## Ag6SiO8S in No. 141, H_{i} defect
the study of a defect (r2SCAN, against HSE06's band edges) results
ΔE_f of the defect at midgap under optimal growth conditions for its formation: 1.11 eV

## Zn6VO16P3 in No. 1, Li_{Zn} defect
the study of a defect (r2SCAN, against HSE06's band edges, with one trapped carrier's self-interaction removed) results
ΔE_f of the defect at midgap under optimal growth conditions for its formation: 0.91 eV

## Cu2MgSiS4 in Pmn21, interstitial Co
the study of a defect (r2SCAN, against HSE06's band edges) results
ΔE_f of the defect at midgap under optimal growth conditions for its formation: 2.60 eV
interstitial E_f at E_F = E_g/2 (elemental chemical potential): 2.38 eV

## Ga2Se5 in No. 12, Br_{i} defect
the study of a defect (r2SCAN+rVV10, against HSE06's band edges) results
ΔE_f of the defect at midgap under optimal growth conditions for its formation: 2.43 eV
interstitial E_f at E_F = E_g/2 (elemental chemical potential): 1.35 eV

## In3Hg2Ag3Te8 in No. 81, Cu_{i} defect
the study of a defect (r2SCAN+rVV10, against HSE06's band edges) results
ΔE_f of the defect at midgap under optimal growth conditions for its formation: 0.74 eV
interstitial E_f at E_F = E_g/2 (elemental chemical potential): 0.72 eV

## Th2Se5 in No. 60, Br_{Se} defect
the study of a defect (r2SCAN, against HSE06's band edges) results
ΔE_f of the defect at midgap under optimal growth conditions for its formation: 0.90 eV

## zinc-blende InAs in No. 216, Ni_{In} defect
the study of a defect (r2SCAN+rVV10, against HSE06's band edges) results
ΔE_f of the defect at midgap under optimal growth conditions for its formation: 1.72 eV

## In4Sc2O9 in No. 165, Ag_{i} defect
the study of a defect (r2SCAN, against HSE06's band edges) results
ΔE_f of the defect at midgap under optimal growth conditions for its formation: 3.08 eV
interstitial E_f at E_F = E_g/2 (elemental chemical potential): 3.08 eV

## cinnabar (HgS), Ag_{Hg} defect
the study of a defect (r2SCAN+rVV10, against HSE06's band edges) results
ΔE_f of the defect at midgap under optimal growth conditions for its formation: 0.37 eV

## ZnSr2S3 in No. 62, Au_{Zn} defect
the study of a defect (r2SCAN, against HSE06's band edges, with one trapped carrier's self-interaction removed) results
ΔE_f of the defect at midgap under optimal growth conditions for its formation: 0.22 eV

## ordered GaAs0.75P0.25 in No. 215, Mn_{Ga} defect
the study of a defect (r2SCAN, against HSE06's band edges) results
ΔE_f of the defect at midgap under optimal growth conditions for its formation: 0.47 eV

## CdBe2Se3 in Fdd2, Sb on Se's site
the study of a defect (r2SCAN, against HSE06's band edges, with one trapped carrier's self-interaction removed) results
ΔE_f of the defect at midgap under optimal growth conditions for its formation: 1.28 eV
defect formation energy at mid-gap on the lowest-energy site under the most favorable growth conditions: 1.28 eV

## NbAgCs2S4 in No. 70, Zr_{Nb} defect
the study of a defect (r2SCAN+rVV10, against HSE06's band edges) results
ΔE_f of the defect at midgap under optimal growth conditions for its formation: 0.42 eV

## ZrSi2O6 in No. 15, P_{i} defect
the study of a defect (r2SCAN, against HSE06's band edges) results
ΔE_f of the defect at midgap under optimal growth conditions for its formation: 4.12 eV
interstitial E_f at E_F = E_g/2 (elemental chemical potential): 4.12 eV

## SnIn2MgAs4 in No. 121, Cd_{i} defect
the study of a defect (r2SCAN+rVV10, against HSE06's band edges) results
ΔE_f of the defect at midgap under optimal growth conditions for its formation: 1.49 eV
interstitial E_f at E_F = E_g/2 (elemental chemical potential): 1.23 eV

## Ga7BN8 in No. 8, Zn_{Ga} defect
the study of a defect (r2SCAN, against HSE06's band edges) results
ΔE_f of the defect at midgap under optimal growth conditions for its formation: 1.19 eV

## SiC2N4 in No. 224, H_{i} defect
the study of a defect (r2SCAN, against HSE06's band edges) results
ΔE_f of the defect at midgap under optimal growth conditions for its formation: 1.75 eV

## ordered Ga0.75Al0.25P in No. 215, Si_{P} defect
the study of a defect (r2SCAN, against HSE06's band edges) results
ΔE_f of the defect at midgap under optimal growth conditions for its formation: 0.71 eV

## Hg2As3Br in No. 15, C_{As} defect
the study of a defect (r2SCAN+rVV10, against HSE06's band edges) results
ΔE_f of the defect at midgap under optimal growth conditions for its formation: 2.80 eV

## N3S3F3 in No. 148, C_{N} defect
the study of a defect (r2SCAN+rVV10, against HSE06's band edges) results
ΔE_f of the defect at midgap under optimal growth conditions for its formation: 2.60 eV

## Cd4Te3Se in Pmm2, Sn on Te's site
the study of a defect (r2SCAN+rVV10, against HSE06's band edges) results
ΔE_f of the defect at midgap under optimal growth conditions for its formation: 1.92 eV

## Ag3InGa2Se6 in I-4, interstitial S
the study of a defect (r2SCAN+rVV10, against HSE06's band edges) results
ΔE_f of the defect at midgap under optimal growth conditions for its formation: 1.38 eV
interstitial E_f at E_F = E_g/2 (elemental chemical potential): 1.17 eV

## SnAl2O4 in No. 40, H_{i} defect
the study of a defect (r2SCAN, against HSE06's band edges) results
ΔE_f of the defect at midgap under optimal growth conditions for its formation: 1.40 eV

## 4H-SiC in P63mc, Sb on Si's site
the study of a defect (r2SCAN, against HSE06's band edges) results
ΔE_f of the defect at midgap under optimal growth conditions for its formation: 3.05 eV
defect formation energy at mid-gap on the lowest-energy site under the most favorable growth conditions: 3.05 eV